Sr4Fe3IrSi4 (P-4m2), neutral Fe vacancy (site 3 of 3), 24-atom cell by LDA → density of states N(E) averaged over approximately EF ± 0.4 eV 0.813 states/eV per atom
Ca2Si3Zn6 (P31m, No. 157), neutral Ca-on-Zn antisite defect (Ca_Zn) (7-fold site), 33-atom supercell by PBEsol → density of states N(E) averaged over approximately EF ± 0.4 eV 0.257 states/eV per atom
Mo3V5 (P4/mmm, No. 123) by r²SCAN+D3(BJ) → density of states N(E) averaged over approximately EF ± 0.4 eV 1.054 states/eV per atom
Al7Ti3 (P-1, No. 2) by HSE06 → density of states N(E) averaged over approximately EF ± 0.4 eV 0.345 states/eV per atom
C2GaSTi4 (P-6m2, No. 187), neutral vacancy on the S sublattice (V_S), 32-atom supercell by MGGAC → density of states N(E) averaged over approximately EF ± 0.4 eV 0.361 states/eV per atom
HfSn2S2Te4 (Cm) by mTASK → density of states N(E) averaged over approximately EF ± 0.4 eV 0.356 states/eV per atom
ordered Sn0.125Ge0.75Si0.125 (R3, No. 146), neutral vacancy on the Sn sublattice (V_Sn), 32-atom supercell by r2SCAN → density of states N(E) averaged over approximately EF ± 0.4 eV 0.244 states/eV per atom
BaNPd (P42/mmc, No. 131), Cl at the N position (Cl_N), substitution level 1/8 by PBEsol → density of states N(E) averaged over approximately EF ± 0.4 eV 0.433 states/eV per atom
Ca3Cu2Pt7 (C2/m, No. 12), neutral Cu-on-Ca antisite defect (Cu_Ca) (16-fold site), 36-atom supercell by r2SCAN → density of states N(E) averaged over approximately EF ± 0.4 eV 0.515 states/eV per atom
S8Ta2VW (P3m1, No. 156) by r²SCAN+D3(BJ) (remark: doubtful: the cells may be in different spin or electronic states, so their differences needn't come from the stated change) → density of states N(E) averaged over approximately EF ± 0.4 eV 0.289 states/eV per atom, near-EF spin polarization -21.83 %
Sc2TeSe (R-3m), neutral Te interstitial, 28-atom cell by HSE06 → density of states N(E) averaged over approximately EF ± 0.4 eV 0.454 states/eV per atom
Se4Ti3 (P63/m, No. 176), Ir at the Ti position (Ir_Ti), substitution level 1/12 by r2SCAN → density of states N(E) averaged over approximately EF ± 0.4 eV 0.661 states/eV per atom